Simulation summary

zinc-blende InP, -1.5% uniaxial strain along [110]; GGA-PBEsol; theoretical density 4.798 g/cm^3; mean distance to the closest neighbouring atom 2.536 Å; shortest center-to-vertex distance in the In coordination polyhedron 2.536 Å; distance from In to its farthest first-shell neighbor 2.544 Å; mean transverse strain ε_trans 0.418 % [measured: unstrained InP (zincblende, F-43m): density = 4810 kg/m³ (298 K)]